Computed values

| Compound | Symmetry | System | Theory | a-axis lattice thermal conductivity of a single 100 nm grain [W/m-K] | Grain-interior phonon thermal conductivity parallel to b at 100 nm grain size [W/m-K] | c-axis lattice thermal conductivity of a single 100 nm grain [W/m-K] |
|---|---|---|---|---|---|---|
| Au1 Ge1 P1 | C2, #5 | at 600 K | DFT (r2SCAN) | 4.5 | 6.9 | 7.4 |
| Ge2 O6 Sn1 Zn1 | C2/c, #15 | at 300 K | DFT (r2SCAN) | 1.1 | 0.70 | 1.7 |